| formula | symmetry | system | theory | result |
|---|---|---|---|---|
| cubic Zr2MoRh | Fm-3m | (110) face, d_slab = 9.2 Å | r²SCAN | avg. NN distance r$_{NN}$ 2.765 Å; film thickness (nucleus to nucleus) 6.914 Å; shortest nearest-neighbor distance 2.719 Å |
| Mo$_3$WSe$_8$ | Cm | - | HSE06+D3(BJ) | computed energy band gap 1.40 eV |
| TiZrAs (100) surface | I4/mmm | 3.7 Å film | GGA-PBEsol | surface energy γ 2.08 J m-2 |
| YScCS | R3m | - | HSE | computed energy band gap 0.38 eV |
| WMnAl$_2$O$_8$ (100) surface | Cmmm | 9.3 Å film | r²SCAN | avg. NN distance r$_{NN}$ 1.856 Å; film thickness (nucleus to nucleus) 8.740 Å; shortest nearest-neighbor distance 1.793 Å |
| Ru | - | substitutional silver, 4.17% Ag | r²SCAN | near-Fermi-level density of states (DOS, window half-width ≈ 0.4 eV) 0.852 states/eV per atom |
| CrLaCl$_5$F | I4mm | - | PBEsol+DMFT | long-time d-shell moment in the paramagnet (maximum over sites) 3.006 μ_B; instantaneous d-shell moment (maximum over sites) 3.153 μ_B |
| Sc$_4$SiSe$_3$ | I4/mmm | neutral vacancy on the silicon sublattice, 32-atom cell, from the pure elements | r²SCAN | energy of formation 2.59 eV |
| Ga$_6$Au$_3$Sr$_2$ | P31m | neutral gold self-interstitial, 33-atom cell | r²SCAN | near-Fermi-level density of states (DOS, window half-width ≈ 0.4 eV) 0.380 states/eV per atom |
| Ga$_2$SeS | Pmn2$_1$ | sheet, 2 layers | sX-LDA | computed energy band gap 2.24 eV |
| Fe$_8$Mo$_3$Sc | P3m1 | neutral vacancy on the molybdenum sublattice (next to 12 Fe, 3 Mo and 1 Sc), 36-atom cell, from the pure elements | PET-OMat-S (machine-learned potential) | energy of formation 2.81 eV |
| ZrCuF$_6$ (001) surface | C2/m | 12.4 Å film | GGA-PBEsol | largest local spin magnetic moment μ$_{spin}$ 0.790 μ_B |